Computed values

Crystal & Symmetry & System & Method & Remark & Result \\
\hline
Co3Mn2Si & Cmmm & - & PBEsol & - & density of states N(E) averaged over approximately EF ± 0.4 eV 0.568 states/eV per atom; spin polarization around the Fermi energy 70.76 %; largest atomic spin magnetic moment 3.018 μB \\
O12RuY7 & P1 & dopants on nearby sites & r2SCAN & doubtful: the cells may differ in a second way, such as a distortion that only some of them made, so their differences needn't come from the stated change & pair interaction energy (negative = attractive) -0.369 eV \\